Formula & Symmetry & System & Functional & Remark & Result & measured \\
\hline
MgI$_2$O$_6$ & P2$_1$, #4 & - & GGA-PBE & doubtful & hole effective mass m$_h$* harmonically averaged over directions 3.889 m_0 & - \\
GeSi3O8 & C2 & - & PBE+rVV10L+U & - & hole effective mass m$_h$* harmonically averaged over directions 2.485 m_0 & - \\
ordered Ga$_{0.75}$Al$_{0.25}$N & Pm, #6 & under biaxial strain of -3% in the (001) plane, other dimensions fixed & GGA-PBE & - & hole effective mass m$_h$* harmonically averaged over directions 0.582 m_0; energy relative to the unstrained structure 29.95 meV atom⁻¹; direction-averaged in-plane stress σ$_{ip}$ (positive for tension) -14.65 GPa & - \\
WMoSTe3 & Pmc21 & +3% biaxial strain in the (001) plane, other dimensions held & vdW-DF-cx & - & hole effective mass m$_h$* harmonically averaged over directions 1.206 m_0 & - \\
Hf3ZrO8 & P-4m2 & +2.4% biaxial strain in the (001) plane & GGA-PBE & doubtful & hole effective mass m$_h$* harmonically averaged over directions 1.408 m_0 & - \\
Ta$_3$SbN$_4$O$_4$ & Cm, #8 & - & GGA-PBEsol & - & hole effective mass m$_h$* harmonically averaged over directions 1.241 m_0 & - \\
KO$_3$Cl & R3m, #160 & lattice parameters set to KO$_3$Br values & GGA-PBEsol & - & hole effective mass m$_h$* harmonically averaged over directions 4.411 m_0 & - \\
Sc2GeSiO7 & Cm & on the lattice of In2GeSiO7 & r²SCAN & doubtful & hole effective mass m$_h$* harmonically averaged over directions 2.460 m_0 & - \\
wurtzite GaAs & P63mc & -1.5% uniaxial strain along [11-20] & r²SCAN & - & hole effective mass m$_h$* harmonically averaged over directions 0.144 m_0; energy relative to the unstrained structure 2.071 meV atom⁻¹; stress along the uniaxial loading direction (positive for tension) -1.936 GPa & unstrained GaAs (F-43m): hole mass = 0.45 m_e (valence band mass) \\
BC8 carbon & - & under biaxial strain of +2.4% in the (110) plane, other dimensions fixed & SCC-DFTB (tight binding) & - & hole effective mass m$_h$* harmonically averaged over directions 0.630 m_0 & unstrained C (diamond, Fd-3m): hole mass = 0.75 m_e (298 K) \\
Ca$_2$Mg$_4$SbBi$_3$ & P3m1, #156 & - & GGA-PBEsol & - & hole effective mass m$_h$* harmonically averaged over directions 0.136 m_0 & - \\
Y$_2$Sc$_2$GaN$_5$ & R3m, #160 & -2% (0001) biaxial strain & GGA-PBEsol & doubtful: the gap is so narrow that the bands may be inverted & hole effective mass m$_h$* harmonically averaged over directions 0.493 m_0 & - \\
K$_2$NaGaAs$_2$ & Ibam, #72 & -2% (001) biaxial strain & GGA-PBEsol & doubtful & hole effective mass m$_h$* harmonically averaged over directions 0.364 m_0 & - \\
ordered PbZr$_{0.5}$Hf$_{0.5}$Se$_3$ & Cm, #8 & - & rSCAN & - & hole effective mass m$_h$* harmonically averaged over directions 0.466 m_0 & - \\
Ga2AlAs3 & P3m1 & - & r²SCAN & - & hole effective mass m$_h$* harmonically averaged over directions 0.170 m_0 & - \\
Au$_2$PbS$_3$ & Cc, #9 & under uniaxial strain of -0.5% in the [010] direction & PBE+D3 & - & hole effective mass m$_h$* harmonically averaged over directions 0.402 m_0 & - \\
ordered ZnS$_{0.25}$Se$_{0.5}$Te$_{0.25}$ & P3m1, #156 & - & LDA & - & hole effective mass m$_h$* harmonically averaged over directions 0.259 m_0 & - \\
Be$_2$Zn$_3$S$_4$Se & R3m, #160 & - & GGA-PBEsol & - & hole effective mass m$_h$* harmonically averaged over directions 0.408 m_0; Voigt–Reuss–Hill shear modulus 39.44 GPa; polycrystalline Young's modulus (Hill) 101.7 GPa; second-order elastic constant C$_{11}$ 131.6 GPa; second-order elastic constant C$_{12}$ 55.35 GPa & - \\
YGa3O6 & R3 & -3% biaxial strain in the (0001) plane, other dimensions held & r2SCAN+D3(BJ)-ATM & doubtful & hole effective mass m$_h$* harmonically averaged over directions 2.736 m_0 & - \\
ordered Sc$_{0.5}$In$_{0.5}$N & C2/m, #12 & - & GGA-PBE & doubtful & hole effective mass m$_h$* harmonically averaged over directions 0.617 m_0 & - \\
ordered Hf$_{0.25}$Zr$_{0.5}$Ti$_{0.25}$O$_2$ & P-4m2, #115 & - & GGA-PBE & doubtful & hole effective mass m$_h$* harmonically averaged over directions 1.587 m_0 & - \\
ordered ZnS$_{0.6}$Se$_{0.4}$ & Cm, #8 & ε = +3% along [001], all other strain components zero & r²SCAN & - & hole effective mass m$_h$* harmonically averaged over directions 0.359 m_0; energy relative to the unstrained structure 7.362 meV atom⁻¹; stress along the uniaxial loading direction (positive for tension) 3.853 GPa & - \\
PbSi$_5$N$_8$ & R-3m, #166 & - & WC & doubtful & hole effective mass m$_h$* harmonically averaged over directions 0.984 m_0 & - \\
LiScF$_4$ (lithium scandium tetrafluoride) & R-3m, #166 & shear strain of +1.5% between the [0001] and [1-100] directions & vdW-DF2 & doubtful & hole effective mass m$_h$* harmonically averaged over directions 2.529 m_0 & - \\